Relaxed structures from a DFT study of these cases:
- an added P atom in RhSi (Pnma)
- P on Si's site in RhSi (Pnma)
- P on Rh's site in RhSi (Pnma)
- P on Si's site near Si on Rh's site in RhSi (Pnma)

They can include metastable forms and reference structures, such as a clean host or a free molecule. Learned potentials proposed many of the starting structures, and made any amorphous part.

A periodic cell (PRh96Si96), relaxed in r2SCAN:
193
Lattice="-11.0899 9.2842 0 11.0899 9.2842 0 0 -9.2842 -12.7443" pbc="T T T"
Si 1.772 -6.944 -12.376
Si -3.797 -3.889 -12.367
Si 1.751 -3.853 -12.371
Si -3.807 -0.774 -12.352
Si 1.747 -0.774 -12.366
Si 7.308 -0.774 -12.404
Si -3.797 2.342 -12.367
Si 1.751 2.306 -12.371
Si 7.298 2.294 -12.403
Si -3.792 5.443 -12.403
Si 1.772 5.397 -12.376
Si -9.285 -0.774 -12.349
Rh -5.534 -2.347 -11.463
Rh 5.551 -2.292 -11.459
Rh 5.551 0.745 -11.459
Rh -5.534 0.8 -11.463
Rh 5.551 3.817 -11.463
Rh -5.539 3.92 -11.463
Rh 0.023 6.963 -11.464
Rh 0.023 10.059 -11.464
Rh 0.011 -5.426 -11.447
Rh 0 -2.326 -11.415
Rh 0 0.778 -11.415
Rh 0.011 3.879 -11.447
Rh -2.769 -5.475 -10.871
Rh -8.294 0.795 -10.858
Rh 8.33 0.755 -10.868
Rh -2.769 3.928 -10.871
Rh 2.796 6.942 -10.858
Rh -2.76 6.982 -10.868
Rh 2.784 -5.392 -10.848
Rh -2.771 -2.342 -10.832
Rh 2.766 -2.311 -10.822
Rh -2.771 0.795 -10.832
Rh 2.766 0.763 -10.822
Rh 2.784 3.844 -10.848
Si -6.548 -0.774 -9.958
Si -1.028 -3.904 -9.939
Si -1.039 -0.774 -9.937
Si 4.49 -0.774 -9.905
Si -6.557 2.348 -9.941
Si 4.504 2.289 -9.924
Si 10.071 2.298 -9.928
Si -1.028 2.357 -9.939
Si -6.586 5.448 -9.924
Si -1.019 5.439 -9.928
Si 4.533 5.388 -9.941
Si -1.016 8.511 -9.933
Si 1.021 -5.462 -9.205
Si -4.537 -2.361 -9.197
Si 6.553 0.747 -9.208
Si -4.537 0.813 -9.197
Si 6.528 3.787 -9.225
Si -4.562 3.949 -9.225
Si 1.021 3.915 -9.205
Si -4.537 6.99 -9.208
Si 1.035 6.98 -9.215
Si 1.035 10.042 -9.215
Si 0.99 -2.346 -9.15
Si 0.99 0.799 -9.15
Rh -2.793 -0.774 -8.312
Rh 8.3 2.247 -8.274
Rh -8.322 2.31 -8.283
Rh 2.743 2.344 -8.26
Rh -2.81 2.526 -8.331
Rh 8.28 5.211 -8.331
Rh -8.347 5.392 -8.26
Rh 2.768 5.427 -8.283
Rh -2.79 5.49 -8.274
Rh -2.795 8.511 -8.275
Rh 2.776 8.511 -8.291
Rh 2.703 -0.774 -8.238
Rh -5.552 -0.774 -7.701
Rh 5.496 -0.774 -7.656
Rh 5.518 2.275 -7.663
Rh -5.552 2.375 -7.678
Rh 5.538 5.362 -7.678
Rh -5.572 5.462 -7.663
Rh -0.006 5.474 -7.665
Rh -0.006 8.511 -7.668
Rh -0.006 11.548 -7.665
Rh -0.023 -3.957 -7.644
Rh -0.023 2.41 -7.644
Rh -0.069 -0.774 -7.54
Si -1.84 -2.527 -6.971
Si -1.84 0.979 -6.971
Si 3.818 6.961 -6.76
Si 3.818 10.06 -6.76
Si 3.762 0.791 -6.729
Si 9.346 3.764 -6.724
Si -7.291 3.854 -6.744
Si 3.799 3.883 -6.744
Si -1.744 3.973 -6.724
Si -7.328 6.946 -6.729
Si -1.75 6.996 -6.717
Si -1.75 10.026 -6.717
Si -3.858 -0.774 -6.066
Si 7.277 2.274 -6.006
Si -3.805 2.402 -6.024
Si 1.782 2.408 -6.009
Si -9.308 5.329 -6.009
Si 7.285 5.335 -6.024
Si -3.813 5.463 -6.006
Si 1.773 5.457 -6.025
Si -3.825 8.511 -6.006
Si 1.778 8.511 -6.032
Si 1.773 11.565 -6.025
Si 1.815 -0.774 -5.94
P -1.238 -0.774 -5.527
Rh -5.531 3.883 -5.088
Rh 5.559 3.854 -5.088
Rh 0.027 3.958 -5.072
Rh -5.558 6.968 -5.075
Rh 0.023 6.992 -5.076
Rh 5.592 6.953 -5.109
Rh 0.023 10.029 -5.076
Rh -5.558 10.053 -5.075
Rh 5.592 10.068 -5.109
Rh 0.027 13.063 -5.072
Rh 0.026 -2.548 -5.004
Rh 0.026 1 -5.004
Rh -2.7 0.809 -4.581
Rh 8.39 6.928 -4.581
Rh 2.764 0.838 -4.463
Rh -8.292 3.805 -4.471
Rh 8.329 3.812 -4.479
Rh -2.761 3.925 -4.479
Rh 2.798 3.932 -4.471
Rh -8.326 6.899 -4.463
Rh -2.771 6.992 -4.461
Rh 2.812 6.983 -4.485
Rh -2.771 10.029 -4.461
Rh 2.812 10.038 -4.485
Si 4.547 5.426 -3.555
Si -6.59 8.511 -3.551
Si 4.556 8.511 -3.569
Si 4.547 11.595 -3.555
Si 4.532 2.336 -3.542
Si -1.011 2.479 -3.497
Si -6.558 5.4 -3.542
Si -1.022 5.476 -3.527
Si -1.026 8.511 -3.524
Si -1.022 11.545 -3.527
Si -1.011 14.542 -3.497
Si -0.861 -0.774 -3.316
Si 6.597 6.966 -2.851
Si 6.597 10.055 -2.851
Si -4.525 3.87 -2.82
Si 1.047 3.939 -2.805
Si 6.565 3.866 -2.82
Si -4.543 6.966 -2.806
Si 1.04 6.988 -2.821
Si 1.04 10.033 -2.821
Si -4.543 10.055 -2.806
Si 1.047 13.082 -2.805
Si 1.067 0.841 -2.738
Si -10.023 6.896 -2.738
Rh -2.779 2.323 -1.928
Rh 2.775 2.381 -1.892
Rh -2.784 5.435 -1.886
Rh 2.776 5.463 -1.894
Rh -8.324 8.511 -1.893
Rh -2.787 8.511 -1.871
Rh 2.781 8.511 -1.897
Rh 8.336 8.511 -1.931
Rh -2.784 11.586 -1.886
Rh 2.776 11.559 -1.894
Rh 2.775 14.64 -1.892
Rh -2.779 14.698 -1.928
Rh -0.002 2.404 -1.272
Rh -5.553 5.391 -1.285
Rh 5.546 5.446 -1.305
Rh -0.009 5.468 -1.27
Rh -5.56 8.511 -1.28
Rh -0.008 8.511 -1.266
Rh 5.56 8.511 -1.314
Rh -5.553 11.63 -1.285
Rh -0.009 11.553 -1.27
Rh 5.546 11.575 -1.305
Rh -0.002 14.617 -1.272
Rh 0.031 -0.774 -1.223
Si -1.761 3.886 -0.363
Si 3.797 3.907 -0.362
Si -7.293 6.942 -0.38
Si -7.293 10.079 -0.38
Si 9.357 10.082 -0.377
Si -1.761 13.135 -0.363
Si 3.797 13.114 -0.362
Si -1.733 16.223 -0.377
Si -1.766 6.971 -0.338
Si 3.796 6.981 -0.349
Si 3.796 10.04 -0.349
Si -1.766 10.05 -0.338

A periodic cell (PRh96Si96), relaxed in r2SCAN:
193
Lattice="-11.0899 9.2842 0 11.0899 9.2842 0 0 -9.2842 -12.7443" pbc="T T T"
Si 1.755 -6.984 -12.411
Si -3.779 -3.86 -12.387
Si -9.331 -0.774 -12.43
Si -3.763 -0.774 -12.377
Si 7.299 -0.774 -12.365
Si -3.779 2.312 -12.387
Si 7.297 2.318 -12.369
Si -3.793 5.419 -12.369
Si 1.755 5.437 -12.411
Si 1.757 -3.87 -12.345
Si 1.749 -0.774 -12.336
Si 1.757 2.323 -12.345
Rh 0.008 -5.451 -11.467
Rh -5.523 -2.307 -11.482
Rh -5.523 0.759 -11.482
Rh -5.532 3.835 -11.465
Rh 0.008 3.903 -11.467
Rh 5.558 3.901 -11.465
Rh 0.006 6.986 -11.479
Rh 0.006 10.035 -11.479
Rh 0.023 -2.332 -11.438
Rh 5.546 -2.317 -11.405
Rh 0.023 0.785 -11.438
Rh 5.546 0.77 -11.405
Rh 2.779 -5.478 -10.874
Rh -2.757 -5.408 -10.862
Rh -2.741 -2.316 -10.855
Rh -8.304 0.745 -10.885
Rh -2.741 0.769 -10.855
Rh -2.757 3.861 -10.862
Rh 2.779 3.931 -10.874
Rh 2.786 6.992 -10.885
Rh 2.783 -2.311 -10.779
Rh 2.783 0.764 -10.779
Rh 8.312 0.773 -10.833
Rh -2.777 6.964 -10.833
Si 4.527 2.371 -9.954
Si -6.563 5.366 -9.954
Si -1.001 -3.888 -9.934
Si -6.558 -0.774 -9.938
Si -0.975 -0.774 -9.923
Si 4.519 -0.774 -9.872
Si -6.565 2.281 -9.941
Si -1.001 2.341 -9.934
Si 10.048 2.293 -9.943
Si -1.042 5.444 -9.943
Si 4.525 5.456 -9.941
Si -1.052 8.511 -9.93
Si 0.981 -5.516 -9.236
Si 1.031 -2.37 -9.152
Si -4.496 -2.295 -9.224
Si -4.496 0.748 -9.224
Si 1.031 0.823 -9.152
Si -4.512 3.787 -9.237
Si 6.578 3.949 -9.237
Si 0.981 3.969 -9.236
Si 1.01 6.997 -9.231
Si 1.01 10.024 -9.231
Si 6.546 0.814 -9.143
Si -4.543 6.923 -9.143
Rh -2.729 -0.774 -8.273
Rh -8.329 2.22 -8.284
Rh -2.767 2.314 -8.286
Rh 8.301 2.352 -8.275
Rh 2.741 2.562 -8.34
Rh -8.349 5.175 -8.34
Rh -2.789 5.385 -8.275
Rh 8.323 5.423 -8.286
Rh 2.761 5.517 -8.284
Rh -2.812 8.511 -8.257
Rh 2.764 8.511 -8.282
Rh 2.83 -0.774 -8.094
Rh -0.003 -3.958 -7.669
Rh -5.525 -0.774 -7.668
Rh -5.54 2.238 -7.671
Rh -0.003 2.411 -7.669
Rh 5.559 2.49 -7.663
Rh -5.531 5.247 -7.663
Rh -0.022 5.481 -7.675
Rh 5.55 5.498 -7.671
Rh -0.033 8.511 -7.674
Rh -0.022 11.54 -7.675
Rh 0.046 -0.774 -7.646
Rh 5.538 -0.774 -7.591
Si 3.811 1.135 -6.962
Si -7.279 6.602 -6.962
Si -1.729 -2.345 -6.756
Si -1.729 0.798 -6.756
Si -7.282 3.718 -6.724
Si -1.75 3.873 -6.739
Si 9.34 3.864 -6.739
Si 3.808 4.019 -6.724
Si -1.785 6.956 -6.743
Si 3.809 7.007 -6.716
Si 3.809 10.014 -6.716
Si -1.785 10.065 -6.743
Si -3.749 -0.774 -6.013
Si -3.77 2.295 -6.021
Si 7.317 2.381 -6.012
Si 1.742 2.463 -6.03
Si -9.348 5.274 -6.03
Si -3.773 5.356 -6.012
Si 7.32 5.442 -6.021
Si 1.731 5.487 -6.016
Si -3.765 8.511 -5.97
Si 1.725 8.511 -6.017
Si 1.731 11.534 -6.016
P 1.565 -0.774 -5.889
Si 3.979 -0.774 -5.726
Rh 0.035 -2.388 -5.108
Rh 0.035 0.841 -5.108
Rh -5.526 3.769 -5.072
Rh 0.007 3.934 -5.084
Rh 5.564 3.968 -5.072
Rh -5.568 6.825 -5.079
Rh -0.018 6.985 -5.08
Rh 5.576 6.998 -5.07
Rh -0.018 10.036 -5.08
Rh 5.576 10.023 -5.07
Rh -5.568 10.196 -5.079
Rh 0.007 13.087 -5.084
Rh -2.729 0.777 -4.481
Rh 2.776 0.885 -4.548
Rh -8.307 3.771 -4.475
Rh -2.756 3.841 -4.471
Rh 8.334 3.895 -4.471
Rh 2.783 3.966 -4.475
Rh -8.314 6.852 -4.548
Rh -2.801 6.927 -4.476
Rh 2.779 7.004 -4.46
Rh 8.361 6.96 -4.481
Rh 2.779 10.017 -4.46
Rh -2.801 10.094 -4.476
Si -0.992 -0.774 -3.585
Si -1.006 2.355 -3.549
Si 4.532 2.437 -3.538
Si -6.558 5.3 -3.538
Si -1.024 5.432 -3.535
Si 4.53 5.478 -3.519
Si -1.048 8.511 -3.542
Si 4.531 8.511 -3.512
Si 4.53 11.543 -3.519
Si -1.024 11.589 -3.535
Si -1.006 14.666 -3.549
Si -6.447 8.511 -3.434
Si 1.029 0.793 -2.821
Si -4.511 3.82 -2.81
Si 1.022 3.902 -2.816
Si 6.579 3.917 -2.81
Si -10.06 6.943 -2.821
Si -4.517 6.918 -2.788
Si 1.01 6.978 -2.81
Si 6.593 6.982 -2.812
Si 1.01 10.043 -2.81
Si 6.593 10.039 -2.812
Si -4.517 10.103 -2.788
Si 1.022 13.119 -2.816
Rh -8.31 8.511 -1.963
Rh -2.773 2.309 -1.896
Rh 2.765 2.351 -1.929
Rh -2.779 5.403 -1.896
Rh 2.765 5.461 -1.871
Rh -2.787 8.511 -1.899
Rh 2.763 8.511 -1.857
Rh 8.327 8.511 -1.903
Rh -2.779 11.618 -1.896
Rh 2.765 11.561 -1.871
Rh -2.773 14.712 -1.896
Rh 2.765 14.67 -1.929
Rh 0.006 -0.774 -1.325
Rh -0.004 2.331 -1.305
Rh -5.552 5.362 -1.295
Rh -0.006 5.425 -1.275
Rh 5.538 5.457 -1.268
Rh -5.536 8.511 -1.274
Rh -0.011 8.511 -1.269
Rh 5.543 8.511 -1.259
Rh -0.006 11.596 -1.275
Rh 5.538 11.564 -1.268
Rh -5.552 11.659 -1.295
Rh -0.004 14.69 -1.305
Si -1.753 3.862 -0.37
Si 3.785 3.886 -0.369
Si -7.288 6.948 -0.404
Si -1.742 6.961 -0.367
Si -7.288 10.073 -0.404
Si -1.742 10.06 -0.367
Si 9.334 10.054 -0.365
Si 3.785 13.135 -0.369
Si -1.753 13.159 -0.37
Si -1.756 16.251 -0.365
Si 3.792 6.977 -0.315
Si 3.792 10.044 -0.315

A periodic cell (PRh96Si96), relaxed in r2SCAN:
193
Lattice="-11.0899 9.2842 0 11.0899 9.2842 0 0 -9.2842 -12.7443" pbc="T T T"
Si 1.766 -6.972 -12.387
Si 1.752 -3.865 -12.369
Si -9.308 -0.774 -12.378
Si 1.754 -0.774 -12.366
Si 7.304 -0.774 -12.43
Si 1.752 2.318 -12.369
Si 7.3 2.3 -12.411
Si -3.789 5.437 -12.411
Si 1.766 5.424 -12.387
Si -3.788 -3.87 -12.346
Si -3.796 -0.774 -12.336
Si -3.788 2.323 -12.346
Rh 0.013 -5.449 -11.465
Rh 5.551 -2.298 -11.479
Rh 5.551 0.751 -11.479
Rh 5.553 3.834 -11.467
Rh -5.537 3.903 -11.467
Rh 0.013 3.902 -11.465
Rh 0.022 6.978 -11.482
Rh 0.022 10.043 -11.482
Rh -5.522 -2.332 -11.439
Rh 0.001 -2.317 -11.405
Rh -5.522 0.785 -11.439
Rh 0.001 0.77 -11.405
Rh -2.766 -5.478 -10.875
Rh 2.788 -5.424 -10.862
Rh 8.331 0.745 -10.886
Rh -8.285 0.769 -10.856
Rh -2.766 3.931 -10.875
Rh 2.788 3.876 -10.862
Rh -2.759 6.992 -10.886
Rh 2.804 6.968 -10.856
Rh -2.762 -2.311 -10.78
Rh 2.768 -2.321 -10.833
Rh -2.762 0.764 -10.78
Rh 2.768 0.773 -10.833
Si -1.018 -3.918 -9.955
Si -1.018 2.371 -9.955
Si -6.52 -0.774 -9.923
Si -1.026 -0.774 -9.872
Si 4.493 -0.774 -9.931
Si -6.545 2.341 -9.934
Si 4.503 2.293 -9.943
Si 10.07 2.281 -9.941
Si -6.587 5.444 -9.943
Si 4.544 5.396 -9.934
Si -1.02 5.456 -9.941
Si -1.013 8.511 -9.939
Si 1.033 -5.497 -9.238
Si -4.514 -2.37 -9.152
Si 6.555 0.74 -9.232
Si -4.514 0.823 -9.152
Si 6.526 3.768 -9.236
Si 1.033 3.95 -9.238
Si -4.564 3.968 -9.236
Si -4.535 6.997 -9.232
Si 1.049 6.989 -9.225
Si 1.049 10.032 -9.225
Si 1.001 -2.361 -9.143
Si 1.001 0.814 -9.143
Rh 2.733 -0.774 -8.258
Rh 8.306 2.22 -8.284
Rh -8.312 2.314 -8.286
Rh 2.756 2.352 -8.275
Rh -2.804 2.562 -8.34
Rh 8.286 5.175 -8.34
Rh -8.334 5.385 -8.275
Rh 2.778 5.423 -8.286
Rh -2.784 5.517 -8.284
Rh -2.781 8.511 -8.282
Rh 2.816 8.511 -8.273
Rh -2.715 -0.774 -8.094
Rh 0.014 -4.037 -7.663
Rh 5.512 -0.774 -7.674
Rh 5.523 2.256 -7.675
Rh -5.548 2.411 -7.67
Rh 0.014 2.49 -7.663
Rh 5.542 5.326 -7.67
Rh -5.567 5.481 -7.675
Rh 0.005 5.499 -7.671
Rh 0.02 8.511 -7.669
Rh 0.005 11.523 -7.671
Rh -5.499 -0.774 -7.647
Rh -0.007 -0.774 -7.591
Si -1.734 -2.682 -6.962
Si -1.734 1.135 -6.962
Si 3.816 6.939 -6.757
Si 3.816 10.082 -6.757
Si 3.76 0.781 -6.743
Si 9.353 3.717 -6.724
Si -7.295 3.872 -6.739
Si 3.795 3.864 -6.739
Si -1.737 4.019 -6.724
Si -7.33 6.956 -6.743
Si -1.736 7.007 -6.717
Si -1.736 10.014 -6.717
Si 1.779 -0.774 -5.97
Si 7.276 2.25 -6.016
Si 1.772 2.381 -6.012
Si -3.803 2.463 -6.03
Si 7.287 5.274 -6.03
Si -9.318 5.356 -6.012
Si 1.775 5.442 -6.021
Si -3.814 5.487 -6.016
Si -3.82 8.511 -6.017
Si 1.796 8.511 -6.013
Si 1.775 11.579 -6.021
P -3.979 -0.774 -5.89
Si -1.566 -0.774 -5.727
Rh -0.023 -2.46 -5.079
Rh -0.023 0.912 -5.079
Rh 5.552 3.803 -5.085
Rh -5.538 3.934 -5.085
Rh 0.019 3.968 -5.072
Rh 5.58 6.897 -5.108
Rh -5.563 6.985 -5.08
Rh 0.031 6.998 -5.07
Rh -5.563 10.036 -5.08
Rh 0.031 10.023 -5.07
Rh 5.58 10.124 -5.108
Rh 0.019 13.053 -5.072
Rh 2.744 0.81 -4.477
Rh -2.769 0.885 -4.548
Rh -8.301 3.841 -4.471
Rh 8.327 3.771 -4.475
Rh 2.789 3.896 -4.471
Rh -2.762 3.966 -4.475
Rh -8.346 6.927 -4.477
Rh 8.321 6.852 -4.548
Rh -2.766 7.004 -4.461
Rh 2.816 6.96 -4.481
Rh -2.766 10.017 -4.461
Rh 2.816 10.061 -4.481
Si 4.553 8.511 -3.585
Si 4.521 2.305 -3.535
Si -1.013 2.437 -3.538
Si -6.569 5.432 -3.535
Si 4.539 5.382 -3.549
Si -1.015 5.478 -3.519
Si -6.593 8.511 -3.542
Si -1.014 8.511 -3.512
Si -1.015 11.543 -3.519
Si 4.539 11.639 -3.549
Si -1.013 14.584 -3.538
Si -0.901 -0.774 -3.434
Si 1.028 0.819 -2.788
Si 6.567 3.835 -2.816
Si -4.523 3.902 -2.816
Si 1.034 3.917 -2.81
Si -10.062 6.918 -2.788
Si 6.575 6.944 -2.822
Si -4.535 6.978 -2.81
Si 1.048 6.982 -2.812
Si -4.535 10.043 -2.81
Si 1.048 10.039 -2.812
Si 6.575 10.078 -2.822
Si 1.034 13.104 -2.81
Rh 8.325 8.511 -1.963
Rh 2.766 2.334 -1.896
Rh -2.78 2.351 -1.929
Rh 2.772 5.428 -1.896
Rh -2.78 5.461 -1.872
Rh -8.332 8.511 -1.9
Rh -2.782 8.511 -1.858
Rh 2.782 8.511 -1.904
Rh -2.78 11.561 -1.872
Rh 2.772 11.593 -1.896
Rh -2.78 14.67 -1.929
Rh 2.766 14.687 -1.896
Rh 0.009 -0.774 -1.274
Rh -0.007 2.375 -1.295
Rh -5.551 5.425 -1.276
Rh 5.541 5.406 -1.305
Rh -0.007 5.458 -1.268
Rh -5.556 8.511 -1.269
Rh -0.002 8.511 -1.26
Rh 5.551 8.511 -1.326
Rh -5.551 11.596 -1.276
Rh -0.007 11.564 -1.268
Rh 5.541 11.615 -1.305
Rh -0.007 14.646 -1.295
Si -1.76 3.886 -0.369
Si 3.792 3.874 -0.37
Si -7.287 6.961 -0.367
Si 3.789 6.967 -0.365
Si -7.287 10.06 -0.367
Si 3.789 10.054 -0.365
Si 9.347 10.073 -0.405
Si -1.76 13.135 -0.369
Si 3.792 13.147 -0.37
Si -1.743 16.232 -0.405
Si -1.753 6.977 -0.315
Si -1.753 10.044 -0.315

A periodic cell (PRh96Si96), relaxed in r2SCAN:
193
Lattice="-11.0899 9.2842 0 11.0899 9.2842 0 0 -9.2842 -12.7443" pbc="T T T"
Si 1.724 -6.913 -12.385
Si 1.719 -3.885 -12.383
Si 1.722 -0.863 -12.383
Si 7.316 -0.82 -12.39
Si -9.356 -0.672 -12.395
Si -3.778 -0.726 -12.384
Si 1.716 2.166 -12.383
Si 7.312 2.245 -12.381
Si -3.775 2.334 -12.389
Si -3.759 5.4 -12.383
Si -3.768 -3.874 -12.338
Si 1.55 5.418 -12.254
Si 3.996 5.4 -12.088
Rh 0.026 3.75 -11.473
Rh 0.016 7.057 -11.47
Rh 0.002 10.108 -11.453
Rh -0.025 -5.413 -11.448
Rh -0.023 -2.355 -11.448
Rh 5.565 -2.375 -11.438
Rh -5.564 -2.191 -11.448
Rh 0 0.689 -11.45
Rh 5.562 0.656 -11.444
Rh -5.529 0.858 -11.442
Rh 5.52 3.704 -11.436
Rh -5.523 3.885 -11.437
Rh 2.798 3.731 -10.918
Rh 2.793 7.062 -10.903
Rh -2.807 -5.466 -10.847
Rh 2.771 -5.393 -10.828
Rh 2.772 -2.376 -10.829
Rh -2.801 -2.293 -10.844
Rh 2.781 0.663 -10.846
Rh 8.328 0.729 -10.84
Rh -2.761 0.787 -10.839
Rh -8.311 0.852 -10.846
Rh -2.738 3.852 -10.849
Rh -2.742 6.949 -10.849
Si -0.986 5.402 -9.976
Si -1.051 -3.883 -9.912
Si 4.527 -0.855 -9.886
Si -1.028 -0.805 -9.897
Si -6.556 -0.669 -9.901
Si 4.534 2.174 -9.895
Si -1.014 2.267 -9.908
Si 10.061 2.32 -9.903
Si -6.565 2.365 -9.887
Si -6.565 5.398 -9.881
Si -1.015 8.536 -9.905
Si 4.644 5.41 -9.798
Si 1.005 -5.417 -9.177
Si -4.516 -2.286 -9.156
Si 1.006 -2.349 -9.175
Si 1.021 0.728 -9.181
Si 6.579 0.708 -9.176
Si -4.514 0.808 -9.177
Si 1.031 3.834 -9.21
Si 6.572 3.809 -9.155
Si -4.501 3.872 -9.18
Si -4.501 6.928 -9.18
Si 1.028 6.967 -9.203
Si 1.021 10.073 -9.185
Rh -2.781 -0.772 -8.26
Rh -2.777 2.32 -8.261
Rh 2.763 2.28 -8.295
Rh 8.308 2.293 -8.266
Rh -2.762 5.4 -8.275
Rh 2.781 5.393 -8.329
Rh 8.301 5.404 -8.268
Rh -2.777 8.482 -8.261
Rh 2.764 8.524 -8.292
Rh 2.763 -0.829 -8.239
Rh -8.329 2.347 -8.24
Rh -8.33 5.402 -8.225
Rh -5.553 -0.734 -7.658
Rh -0.006 2.303 -7.672
Rh 5.536 2.253 -7.662
Rh 0.01 5.398 -7.705
Rh -0.006 8.501 -7.669
Rh -0.014 -3.883 -7.64
Rh -0.008 -0.794 -7.641
Rh 5.536 -0.829 -7.637
Rh -5.554 2.346 -7.636
Rh -5.549 5.401 -7.63
Rh 5.553 5.401 -7.643
Rh -0.01 11.596 -7.645
Si 3.801 3.838 -6.768
Si 3.8 6.962 -6.772
Si -1.744 -2.332 -6.733
Si 3.782 0.742 -6.734
Si -1.755 0.767 -6.732
Si -7.301 3.866 -6.689
Si -1.755 3.861 -6.735
Si 9.344 3.852 -6.738
Si -7.301 6.936 -6.684
Si -1.754 6.941 -6.736
Si -1.753 10.036 -6.736
Si 3.784 10.06 -6.734
Si 1.755 5.401 -6.055
Si -3.782 -0.794 -6.006
Si 1.756 -0.788 -5.964
Si -3.793 2.308 -5.992
Si 1.751 2.329 -6.033
Si 7.31 2.313 -6.011
Si -9.347 5.402 -5.964
Si -3.788 5.405 -5.994
Si 7.326 5.402 -6
Si -3.793 8.495 -5.993
Si 1.755 8.477 -6.03
Si 1.754 11.589 -5.972
Rh 0.022 -2.324 -5.064
Rh 0.005 0.792 -5.088
Rh 0.003 3.877 -5.102
Rh 5.565 3.867 -5.105
Rh 0.005 6.926 -5.103
Rh 5.564 6.932 -5.104
Rh 0.01 10.011 -5.088
Rh 5.555 10.01 -5.08
Rh -5.533 10.079 -5.088
Rh 0.02 13.129 -5.069
Rh -5.541 3.859 -5.042
Rh -5.544 6.953 -5.033
Rh -2.764 0.753 -4.477
Rh 2.776 0.827 -4.497
Rh -2.777 3.855 -4.459
Rh 2.782 3.883 -4.508
Rh 8.345 3.856 -4.482
Rh 2.783 6.92 -4.509
Rh 8.345 6.947 -4.479
Rh -2.777 6.951 -4.458
Rh 2.779 9.988 -4.489
Rh -2.758 10.051 -4.483
Rh -8.307 3.862 -4.411
Rh -8.306 6.927 -4.396
Si -1.003 -0.772 -3.554
Si -1.048 2.333 -3.565
Si 4.521 2.347 -3.562
Si -1.052 5.403 -3.554
Si 4.526 5.4 -3.56
Si -6.566 8.549 -3.578
Si -1.041 8.471 -3.566
Si 4.526 8.454 -3.563
Si 4.526 11.549 -3.59
Si -1.004 11.574 -3.56
Si -0.987 14.688 -3.551
Si -6.563 5.402 -3.519
Si 0.975 0.854 -2.857
Si 1.003 3.885 -2.854
Si 1.005 6.917 -2.853
Si 0.985 9.956 -2.853
Si -4.516 10.121 -2.856
Si -4.54 3.829 -2.784
Si 6.588 3.878 -2.849
Si 6.586 6.922 -2.846
Si -10.053 6.977 -2.764
Si -4.543 6.993 -2.769
Si 6.564 9.981 -2.836
Si 1.019 13.105 -2.788
Rh -8.35 8.742 -1.966
Rh -2.808 2.279 -1.897
Rh 2.752 2.409 -1.907
Rh -2.81 5.406 -1.883
Rh 2.756 5.398 -1.905
Rh 2.758 8.398 -1.911
Rh -2.792 8.531 -1.9
Rh 8.315 8.484 -1.907
Rh 2.756 11.372 -1.943
Rh -2.77 11.602 -1.909
Rh -2.751 14.682 -1.901
Rh 2.844 14.637 -1.746
Rh -0.006 -0.709 -1.3
Rh -0.034 2.367 -1.297
Rh -0.037 5.402 -1.297
Rh 5.551 5.395 -1.292
Rh -0.024 8.441 -1.299
Rh 5.544 8.416 -1.292
Rh -5.541 8.653 -1.288
Rh 0.001 11.516 -1.3
Rh 5.52 11.488 -1.274
Rh -5.546 11.67 -1.295
Rh 0.021 14.675 -1.283
Rh -5.546 5.406 -1.227
Si -7.309 7.287 -0.595
P 3.761 12.806 -0.554
Si -1.791 3.85 -0.368
Si -1.786 6.961 -0.368
Si -1.753 10.045 -0.365
Si 9.335 10.042 -0.366
Si -1.735 13.122 -0.377
Si -1.733 16.248 -0.381
Si 3.801 3.895 -0.338
Si 3.802 6.9 -0.342
Si 3.797 9.867 -0.344
Si -7.289 10.189 -0.348
